DFT results

crystal, symmetry, theory, result
(H₃O)₂MgZr₂(SO₄)₆·2H₂O, "P1, No. 1", r²SCAN+rVV10 shifted to the HSE06 gap, refractive index at 589 nm in a direction 41° from the a axis 1.61; refractive index at 589 nm in a direction 49° from the a axis 1.64; refractive index at 589 nm in a direction 39° from the b axis 1.65
FrFe(SO₄)₂, "P-3, No. 147", r²SCAN+U shifted to the HSE06 gap, index of refraction at 589 nm for light polarized perpendicular to the c-axis 1.73; n_c(589 nm) 1.72